DFT results

Formula; Space group; Case; Functional; Remark; Result
chlorine-terminated m-HfO2(-111) with a Cl surface density of 9.2 nm⁻²; -; reaction Hf* + 4 Cl* + 2 PMe3(g) → Hf vacancy + HfCl4(PMe3)2(g) at a top Hf atom (originally bonded to 4 O and 3 Cl), 1.31 nm² cell; r2SCAN+rVV10; "not checked against measurements; includes the strain of a crowded layer; may include a rearrangement of the surface"; overall reaction energy per atom removed -0.58 eV
orthorhombic zirconium dioxide; Pca21; substitutional lithium on the zirconium site (Li_{Zr}); HSE06; a further charge may be stable; "highest stable charge 1 e; lowest stable charge -3 e"
cubic boron nitride; F-43m; substitutional phosphorus on the nitrogen site (P_{N}); HSE06; -; emission width at 300 K (electron capture at charge +1) 0.68 eV
a-In-Zn-O (cation ratio In:Zn = 1:3); -; "O atom (bonded to 3 In; to 4 In without the defect; 2.74 Å from the defect) at an O vacancy holding two H (charge 0; as two H on metals; the missing O was bonded to 2 In and 2 Zn; nearest metals Zn at 1.9 Å, Zn at 2.3 Å, In at 2.4 Å, In at 2.6 Å and Zn at 2.7 Å)"; r2SCAN; "not checked against measurements; a learned potential made the glass; includes a lasting rearrangement of the glass; with the core hole its sign may differ"; "initial-state O 1s binding-energy shift (relative to its element's mean in the defect-free film) 0.00 eV; initial-state O 1s binding-energy shift (relative to the same atom without the defect) -0.03 eV"
gas-phase dissociative ionization e⁻ + GeMe2Br2 → GeMeBr2 + CH3⁺ + 2 e⁻; -; -; r2SCAN-D4//ωB97X-D3(BJ); not checked against measurements; thermochemical threshold energy at 0 K 13.15 eV
non-crystalline In–Ga–Zn oxide with [In]:[Ga]:[Zn] = 2:2:1; -; O atom (bonded to 3 In and 1 Ga at 1.88 to 2.48 Å), defect-free, quenched sample 5; r2SCAN with semicore states; "such values missed their lab check; a learned potential made the glass"; quadrupole coupling C_Q of ¹⁷O -3.66 MHz
beta-silicon nitride; P63/m; substitutional arsenic on the silicon site (As_{Si}), in its lowest form at each charge; DD-r2SCAN; not checked against measurements; "relaxation volume (charge +1, Fermi level at the valence band top) 2.3 Å³; relaxation volume (charge +1, Fermi level at the conduction band bottom) 4.6 Å³; slope of the formation energy with tensile biaxial strain in the (001) plane (charge +1, Fermi level at the valence band top) -74 meV/%; slope of the formation energy with tensile strain under uniaxial stress along [100] (charge +1, Fermi level at the valence band top, minimum over orientations) -26 meV/%; slope of the formation energy with tensile strain under uniaxial stress along [100] (charge +1, Fermi level at the valence band top, maximum over orientations) -16 meV/%"
bare Ru(0001) slab; -; full inhibitor layer of benzotriazole (bound by benzotriazole → C6H5N3*), 1.57 nm² cell, 1.9 molecules per nm²; rev-vdW-DF2//r2SCAN+rVV10; r2SCAN+rVV10 missed its lab check on layers' densities and losses; "mean reaction energy per molecule -3.68 eV; reaction energy of putting back the most weakly held molecule -2.98 eV"
atomic O on the Rh(111) surface; -; 1.8 O atoms/nm², most stable site; r2SCAN+rVV10 on rescaled rev-vdW-DF2 geometries; "the same calculation in rev-vdW-DF2 missed its lab check on pure metals; the slab may have a lower magnetic state"; adsorption energy (O taken from gaseous H2O minus H2, negative if exothermic) 0.14 eV
isolated neutral Ge–Rb atom pair; -; lowest electronic state found, classical scattering by the repulsive part of the potential, by centre-of-mass energy; scalar-relativistic PBE0; not checked against measurements; "momentum-transfer cross section (at 100 eV) 4.42 Å²; momentum-transfer cross section (at 300 eV) 2.63 Å²; momentum-transfer cross section (at 1000 eV) 1.42 Å²; momentum-transfer cross section (at 3000 eV) 0.747 Å²"
isolated neutral P–Sc atom pair; -; lowest electronic state found, relative to the separate atoms; scalar-relativistic ωB97M-V; not checked against measurements; "interaction energy (0.15 Å apart) 10958.7 eV; interaction energy (0.2 Å apart) 6280.2 eV; interaction energy (0.25 Å apart) 3990.9 eV; interaction energy (0.3 Å apart) 2744.9 eV; interaction energy (0.35 Å apart) 1886.0 eV; interaction energy (0.4 Å apart) 1327.4 eV"
ZrO2 doped with 12.5% Mo (cation-site basis) in the polar orthorhombic Pca2_1 phase, with 6.25% cation vacancies (cation-site basis) as charge compensation; -; stress-free, one quasi-random Zr26Mo4O64 cell; r2SCAN+rVV10; -; "density 5.766 g/cm³; effective polar phonon frequency 275 cm-1"
amorphous Ga2O3; -; hydroxyl's O at an O vacancy holding two H (charge +2); r2SCAN ΔSCF; "a learned potential made the glass; without the cell's charged background, about 0.2 eV higher per unit of positive charge"; "core-level O 1s binding-energy shift (relative to its element's mean in the defect-free film, mean over 4 sites) 1.27 eV; core-level O 1s binding-energy shift (relative to its element's mean in the defect-free film, lowest of 4 sites) 1.09 eV; core-level O 1s binding-energy shift (relative to its element's mean in the defect-free film, highest of 4 sites) 1.60 eV"
rhombohedral Y4Rh9Si5; R-3m; r2SCAN structure; HSE06 + Boltzmann transport with a constant relaxation time; "the same calculation in r2SCAN missed its lab check on Hall coefficients for a constant mean free path; so anisotropic that a polycrystal's value can lie far from the mean"; "ordinary weak-field Hall coefficient at 295 K (negative if electron-like) (field along a) 5.22 ×10⁻¹⁰ m³/C; ordinary weak-field Hall coefficient at 295 K (negative if electron-like) (field along c) 13.0 ×10⁻¹⁰ m³/C; ordinary weak-field Hall coefficient at 295 K (negative if electron-like) (averaged over directions) 7.82 ×10⁻¹⁰ m³/C"
Si(100)-(2×1), with one H on each dimer atom; -; bis(cyclopentadienyl)dimethylhafnium adsorbed, 1.18 nm² cell; rev-vdW-DF2//r2SCAN+rVV10; not checked against measurements; molecular adsorption energy (negative if bound) -0.51 eV
low-density a-InGaZnO4 (ρ = 5.24 g/cm³); -; Ga atom (bonded to 4 O at 1.83 to 1.92 Å), defect-free, quenched sample 6; HSE06 on r2SCAN geometries; "such values missed their lab check; a learned potential made the glass; the sign means little, as η is near 1"; quadrupole coupling C_Q of ⁷¹Ga 13.7 MHz
a-Al2O3 with a surface OH coverage of 7.2 per nm²; -; reaction acetone → C3H5O* + H* (as an enolate), 1.11 nm² cell, gas at 10 Pa; transition-state theory on ωB97M-V//r2SCAN+rVV10; "r2SCAN+rVV10 missed its lab check on sticking probabilities; a lower path may exist; includes a surface proton's move; one patch of a glass that a learned potential made; other bonds change too; the slab has a lower form; with estimated vibrations"; log10 of the rate constant of the reaction from the adsorbed state in s⁻¹ (250 °C) 1.6
non-crystalline In–Ga–Zn oxide with [In]:[Ga]:[Zn] = 1:3:2; -; "Zn atom (bonded to 4 O; 3.90 Å from the defect) at an O vacancy (charge +2; the missing O was bonded to 1 In, 1 Ga and 2 Zn; nearest metals In at 2.4 Å, Zn at 2.5 Å, Zn at 2.8 Å, Ga at 3.0 Å and Ga at 3.3 Å)"; HSE06 on r2SCAN geometries; "such values missed their lab check; a learned potential made the glass"; quadrupole coupling C_Q of ⁶⁷Zn 23.4 MHz
reaction Si2H6* → 2 SiH3* on Si-terminated tetragonal MoSi2(112) precovered with 12.1 O per nm²; -; 1.24 nm² cell; harmonic transition-state theory on RPBE//rev-vdW-DF2; "the surface itself rearranges; the layer has a lower arrangement that the search missed; the layer rearranges into a lower form than its reference; may include a further rebuilding of the surface; only an estimate, as no saddle converged"; "log10 of the forward rate constant in s⁻¹ (200 °C) -16.8; log10 of the forward rate constant in s⁻¹ (300 °C) -11.8; log10 of the forward rate constant in s⁻¹ (400 °C) -8.3; log10 of the backward rate constant in s⁻¹ (300 °C, per site at unit coverages) -4.0"
H interstitial near the amorphous Al2O3/amorphous In3GaZn2O8 interface; -; 0.5 Å into the amorphous In3GaZn2O8 from interface 1, bonded to 1 O at charge +1, bonded to 1 In + 1 Zn at charge -1; HSE06; "one site in one model; one charge is only metastable; its depth differs with its charge; this method missed its lab check"; "transition level above valence band of amorphous Al2O3 (+1/-1) 3.12 eV; transition level below conduction band of amorphous Al2O3 (+1/-1) 2.32 eV"
normal-density amorphous SiO2 prepared by bond switching with a single Al interstitial; -; charge +2, Fermi level at mid-gap, mean over cells' lowest sites; r2SCAN; "not checked against measurements; the glass is a bond-switching model"; "solution energy (against bulk Al) 2.63 eV; solution energy (against a free Al atom) -0.95 eV"
amorphous SiO2 with 4.1 Si-CH3 per nm²; -; band of the C-H stretch of CH3 bonded to Si (one mode per cell), 1.5 nm² cell; PBEsol; one small patch, and a learned potential made the glass; mean length of the stretching bonds 1.091 Å
polar orthorhombic (Pca21) ZrO2 with Ca on 3.12% of the cation sites and compensating vacancies on 1.56% of the O sites; -; (111) film at -1% biaxial strain, one quasi-random Zr31CaO63 cell, single domain, axis 1 the long one and 3 along the polarization as counted from fluorite; PBEsol; not checked against measurements; "elastic constant C11 372 GPa; elastic constant C22 368 GPa; elastic constant C33 360 GPa; elastic constant C23 127 GPa; elastic constant C13 124 GPa; elastic constant C12 156 GPa"
(001)-oriented SrRuO3/P4mm-PbTiO3/SrRuO3 heterostructure with SrO-terminated electrodes under short-circuit boundary conditions; -; 17 cation planes thick, ending in TiO2, at -3% biaxial strain, cubic perovskite SrRuO3 strained to fit the film, abrupt single-domain model, planes counted from the interface that the polarization points away from; r2SCAN+rVV10; not checked against measurements; "density of states at the Fermi level in cation plane 1 0.0032 per eV per cation; density of states at the Fermi level in cation plane 2 0.00027 per eV per cation; density of states at the Fermi level in cation plane 3 4.3e-05 per eV per cation; density of states at the Fermi level in cation plane 4 1.1e-05 per eV per cation; density of states at the Fermi level in cation plane 5 1.5e-06 per eV per cation; density of states at the Fermi level in cation plane 6 3.1e-07 per eV per cation"
originally adsorbate-free Ge(100) with buckled dimer rows in p(2×2) order, with 12.5 H nm⁻² added by adsorption; -; removal of one surface atom as GeH3(g), 1.28 nm² cell; r2SCAN+rVV10; "not checked against measurements; a rebuilt layer, which a real surface needn't reach; an upper bound"; removal energy (at the easiest site found, with any ligands taken from the surface) 2.74 eV
breakdown of CH3OH* into CH3* and OH* on an Mo(110) surface carrying a preadsorbed F layer of 7.1 atoms per nm²; -; 1.12 nm² cell; harmonic transition-state theory on rev-vdW-DF2; "this method missed its lab check on clean surfaces' barriers; the layer rearranges into a higher form than its reference, and a lower one may exist; the barrier may be too high, as the path starts above the reactants' lowest state"; log10 of the backward rate constant in s⁻¹ (300 °C, per site at unit coverages) -8.2
bcc-W(110)/Ru2Al3(110) (Os2Al3 structure) heterointerface; -; listed from the bottom up, matched at 13:3 surface cells, strained by up to 2%, each crystal's close-packed rows turned from the last one's by 1°; r2SCAN; an idealized interface; "net Bader charge per area of the lower W -1.3 e/nm²; net Bader charge per area of the upper Ru2Al3 1.3 e/nm²"
borophosphosilicate glass with a 3:2:14 molar ratio of boron to phosphorus to silicon (model composition Si28B6P4O75); -; reaction P=O + H2O → P(OH)-OH of one molecule with one P=O bond, at one 1.45 Å bond picked as typical, with the attacked P bonded to O at 1.45, O at 1.57, O at 1.57 and O at 1.58 Å, and the double bond's O to P at 1.45 Å, the 1st of 2 such, at the transition state; r2SCAN+rVV10; the glass is a bond-switching model; "Bader charge of the attacked P 3.72 e; Bader charge of the double bond's O -1.42 e; Bader charge of the molecule's O -1.34 e; Bader charge of the transferred H 0.64 e"
NaCl-type AlN with B substituting 16.7% of the cations; -; stress-free, one quasi-random Al40B8N48 cell; HSE06 on r2SCAN+rVV10 geometries; not checked against measurements; "highest filled level relative to the wurtzite phase's (aligned at the anions) -0.05 eV; lowest empty level relative to the wurtzite phase's (aligned at the anions) -0.14 eV"
polar orthorhombic (Pca21) Hf0.5Zr0.5O2 with Y on 6.25% of the cation sites and compensating vacancies on 1.56% of the O sites; -; (111) film at -3% biaxial strain, one quasi-random Hf15Zr15Y2O63 cell, single domain, axis 1 the long one and 3 along the polarization as counted from fluorite; PBEsol; not checked against measurements; "elastic constant C11 404 GPa; elastic constant C22 393 GPa; elastic constant C33 381 GPa; elastic constant C23 139 GPa; elastic constant C13 154 GPa; elastic constant C12 186 GPa"
Si_i (intralayer) in free-standing monolayer 2H-MoSe2; -; -; HSE06; "the same atoms are lower as another defect; not checked against measurements"; binding energy of the free neutral atom to the sheet (positive if bound) 1.56 eV
ZrCl4 on fluorinated bixbyite Y2O3(111) (3.1 bridging F/nm²); -; coverage 0.52 per nm², reacted: split into ZrCl3 (on O and Y) and Cl (on Y), 1 Zr-Cl bond opened; rev-vdW-DF2//r2SCAN+rVV10; "not checked against measurements; other products may be lower"; reactive adsorption energy from the gas (negative if exothermic) -3.04 eV